Computed values

PtS (P42/mmc), (101) surface, ending in S over 2 Pt, from the bulk band edges by HSE -> VBM depth below vacuum 6.3 eV
Hf2N2S (No. 71), N interstitial (N_i) by r2SCAN with HSE06 band edges -> number of unpaired electrons (q = +3) 0.00, number of unpaired electrons (q = +1) 0.00, number of unpaired electrons (q = 0) 1, number of unpaired electrons (q = -1) 0.00, number of unpaired electrons (q = -3) 0.00
rutile NiF2 (P42/mnm), (101) surface, ending in F over Ni by r2SCAN+U -> Ni magnetic moment (topmost sites, within atomic spheres) 1.71 Bohr magnetons
chalcopyrite CdSiAs2, (101) surface, terminated by half a plane of As over Cd, from the bulk band edges by r²SCAN -> VBM depth below vacuum 4.7 eV
CdZnTe2 (Cm), F on Te's site, site 2a at 0.05 0 0.7, in the growth that favours it most by r2SCAN+rVV10 with HSE06 band edges -> formation energy with the Fermi level at midgap 1.57 eV
Mg3Nb6O11 (No. 164), H in an interstitial position (H_i), under the most favorable growth conditions for the defect by r2SCAN with HSE06 band edges (remark: further charges may be stable) -> defect formation energy at the valence band maximum (q = +1) -0.42 eV, defect formation energy at the valence band maximum (q = -1) 1.95 eV
Cu2CoB2O6 (No. 14), (10-2) surface, terminated by O over O and Cu2CoBO2, from the bulk band edges by r2SCAN+U -> conduction band minimum below the vacuum level 4.5 eV
Zr3ZnO (Cmcm), (130) surface, ending in Zn over Zr by r²SCAN -> surface energy per unit area 1.6 J/m2
Ni5SiSe2 (No. 139) by r2SCAN+rVV10 -> energy per unit area required to peel a layer from the bulk 30.0 meV/Å², layer exfoliation energy (ΔE_exf) 47 meV/atom, N(EF) of the monolayer 0.44 per eV per atom, monolayer WF 4.76 eV, monolayer thickness excluding van der Waals radii 6.33 Å
In6MoO12 (No. 148), O interstitial (O_i) by HSE -> (0/2-) thermodynamic transition level above the valence band edge 2.35 eV, (0/2-) thermodynamic transition level below the conduction band edge 1.32 eV
rock salt ZrC (No. 225), dilute Sn impurity by r²SCAN (remark: it replaces Zr; with a chemical potential of -2.01 eV for the replaced atom) -> enthalpy of dissolution of the solute from its elemental form 3.92 eV
Bi2O2Se (No. 139), (101) surface, terminated by Bi over O, from the bulk band edges by r²SCAN -> conduction band minimum below the vacuum level 3.5 eV
SnxY1−xTe (x = 0.233) (No. 225), substitutionally disordered alloy by r2SCAN+rVV10 (remark: The cell didn't keep the structure that is given, since its atoms moved up to 1.5 Å from their sites, so its values are those of a distorted form) -> mean Sn–Te bond distance in the given structure 3.42 Å, mean Y–Te bond distance in the given structure 3.13 Å
AgMgAsO4 (No. 82), Cr incorporated on the Mg sublattice (Cr_Mg) by r2SCAN with HSE06 band edges (remark: further charges may be stable) -> zero-phonon transition energy for hole capture by the q = 0 defect 2.35 eV, dFC (hole capture, initial charge state 0) 1.01 eV, average phonon energy for hole capture in charge state 0 61 meV, classical barrier for nonradiative hole capture in charge state 0 0.45 eV, luminescence band maximum for radiative capture of a hole by the defect with charge 0 1.34 eV, luminescence band width at 300 K for capture of a hole by the defect with charge 0 0.64 eV
Zn2Si2AsP3 (C2), Si vacancy by r2SCAN with HSE06 band edges (remark: further charges may be stable) -> number of unpaired electrons (q = +2) 0.00, number of unpaired electrons (q = +1) 1, number of unpaired electrons (q = 0) 0.00, number of unpaired electrons (q = -3) 1
Tl2Sn2S3 (No. 15), (100) surface, terminated by half a plane of S over TlSn by r2SCAN+rVV10 -> surface relaxation Δz of the outer S atoms (relative to the slab center, outward positive) -0.24 Å